Calculated properties

* MgGeF6 (R-3): r²SCAN+rVV10 magnetic moment 0.00 μ_B/atom
* MgO (magnesium monoxide) (I41md): r²SCAN+U magnetic moment 0.00 μ_B/atom
* LiBaNpN3 (Cmcm): r²SCAN magnetic moment 0.00 μ_B/atom
* ilmenite-type cobalt titanium trioxide: r²SCAN+rVV10 magnetic moment 0.00 μ_B/atom
* Na2CoF4 (Pbam): r²SCAN+U (remark: the magnetic order is undecided) magnetic moment 0.00 μ_B/atom
* elpasolite K2NaCoF6: r²SCAN magnetic moment 0.00 μ_B/atom
* TaCo4P2 (P42/mnm): r²SCAN magnetic moment 0.65 μ_B/atom
* CsBePO4 (caesium beryllium phosphate) (P-3m1): r²SCAN magnetic moment 0.00 μ_B/atom
* LiAlS2 (lithium aluminum disulfide) (P41212): GGA-PBE magnetic moment 0.00 μ_B/atom
* SrPdF4 (P42/mmc): r²SCAN magnetic moment 0.00 μ_B/atom
* β-strontium carbodiimide: r²SCAN+rVV10 magnetic moment 0.00 μ_B/atom
* LuBiCl3F3 (P-6): HSE magnetic moment 0.00 μ_B/atom
* AgMnF3 (Pnma): r²SCAN+rVV10 magnetic moment 0.00 μ_B/atom
* Sr2ZnAs2 (Pmmn): GGA-PBE magnetic moment 0.00 μ_B/atom
* Rb2K2AuBi (P-6m2): r²SCAN+rVV10 magnetic moment 0.00 μ_B/atom
* Hf2MnIr (Fm-3m): r²SCAN magnetic moment 0.00 μ_B/atom